Formula & Symmetry & System & Functional & Remark & Result \\
\hline
Ga$_{2}$Cr$_{2}$YC & P4/mmm, No. 123 & - & PBEsol & - & polycrystalline shear wave velocity 3.930 km s⁻¹; elastic Debye temperature θ$_{D}$ 537.3 K \\
Pt$_{2}$Ir & I4/mmm, No. 139 & - & MS0 & - & density of states N(E) averaged over approximately E$_{F}$ ± 0.2 eV 1.607 states/eV per atom; average Fermi velocity 3.997 10⁵ m/s \\
RbZnSb & P63/mmc & - & LDA & - & atomic volume 31.0 A^3/atom \\
TaNiAl2 & P4/mmm & - & PBEsol & - & room-temperature resistivity 16.3 μΩ cm \\
Ga$_{2}$Au$_{2}$ScCa & P$\bar{3}$m1, No. 164 & P = 8 GPa & HSE06 & - & atomic volume 18.5 A^3/atom \\
ordered YInSe$_{2.5}$S$_{0.5}$ & Cm, No. 8 & -1.5% [001] uniaxial strain & vdW-DF-cx & - & calculated energy gap 0.35 eV \\
Ca4PbTe5 & I4/mmm & at 2 GPa & r²SCAN & - & ΔV/V -4.393 % \\
Zn$_{2}$Ru$_{3}$Si & Cmmm, No. 65 & lattice fixed to that of Ru$_{3}$Al$_{2}$Si & HSE06 & without LO-TO splitting & highest phonon wavenumber at q = 0 (without LO–TO splitting) 400 cm⁻¹ \\
Be$_{4}$HgS$_{5}$ & I$\bar{4}$m2, No. 119 & under uniaxial strain of -3% in the [110] direction, other dimensions fixed & PBE0 & - & calculated energy gap 3.84 eV \\
AgZrHf$_{2}$N & P4/mmm, No. 123 & - & PET-OMat-S (machine-learned potential) & without LO-TO splitting & highest phonon wavenumber at q = 0 (without LO–TO splitting) 567 cm⁻¹ \\
Ga$_{3}$RhIr$_{2}$Mg$_{3}$ & P$\bar{6}$2m, No. 189 & - & PET-OMAD-S (machine-learned potential) & without LO-TO splitting & highest phonon wavenumber at q = 0 (without LO–TO splitting) 301 cm⁻¹ \\
GaZnLa & P4/nmm, No. 129 & - & HSE06 & - & bulk modulus K 51 GPa \\
Cu$_{5}$AuAg$_{2}$ & Cmmm, No. 65 & - & EAM (force field) & doubtful: it relaxed to a cell whose proportions differ from the given one's by over 8% & bulk modulus K 132 GPa \\
Ga$_{2}$MgSiO$_{6}$ & I4/m, No. 87 & - & PBEsol & - & formation energy from the elements -1.91 eV per atom \\
tin monotelluride (SnTe) & Pnma, No. 62 & (100) biaxial strain, ε$_{∥}$ = -3%, ε$_{⊥}$ = 0 & r²SCAN+rVV10 & - & density of states N(E) averaged over approximately E$_{F}$ ± 0.2 eV 0.055 states/eV per atom; strain energy per atom 14.47 meV/atom; mean in-plane stress (negative in compression) -2.461 GPa \\
Cs2Hg3Pb2S8 & P-1 & - & LDA (VWN) & - & harmonic mean of the directional hole effective masses 1.358 m_e \\
ZnRh$_{2}$Co & P4/mmm, No. 123 & - & MACE-MPA-0 (machine-learned potential) & - & polycrystalline shear modulus in the Voigt-Reuss-Hill approximation 49.77 GPa; E$_{VRH}$ 137.1 GPa; Poisson's ratio (Voigt–Reuss–Hill average) 0.378; polycrystalline longitudinal sound velocity 4.977 km s⁻¹; polycrystalline shear wave velocity 2.208 km s⁻¹; elastic Debye temperature θ$_{D}$ 312.1 K \\
Sc6Sn2SiTe3 & C2/m & at 1 GPa & HSEsol+SOC & - & density of states N(E) averaged over approximately E$_{F}$ ± 0.4 eV 0.176 states/eV per atom \\
Ga3N2As & P3m1 & -2% biaxial strain in the (10-10) plane & r²SCAN & - & density of states N(E) averaged over approximately E$_{F}$ ± 0.4 eV 0.070 states/eV per atom; strain energy per atom 9.706 meV/atom; mean in-plane stress (negative in compression) -5.433 GPa \\
zinc-blende gallium bismuthide & - & - & AM05 & - & density of states N(E) averaged over approximately E$_{F}$ ± 0.4 eV 0.118 states/eV per atom; largest normal-mode wavenumber at the simulation cell's Brillouin-zone center 183.6 cm⁻¹ \\
ZnPInS$_{4}$ & Imma, No. 74 & - & PBEsol & - & formation energy from the elements -0.40 eV per atom \\
Ga$_{5}$InBAs$_{7}$ & R3m, No. 160 & under uniaxial strain of +3% in the [0001] direction, other dimensions fixed & r²SCAN+rVV10 & - & calculated energy gap 0.00 eV \\
AlInZn & P4/nmm, No. 129 & - & PBEsol & - & elastic constant C$_{33}$ 110.3 GPa; elastic constant C$_{44}$ 17.70 GPa; Poisson's ratio (Voigt–Reuss–Hill average) 0.353; polycrystalline longitudinal sound velocity 3.816 km s⁻¹; polycrystalline shear wave velocity 1.817 km s⁻¹; elastic Debye temperature θ$_{D}$ 228.6 K \\
In4BP5 & R3m & - & HSE06 & doubtful & calculated E$_{g}$^dir 0.373 eV \\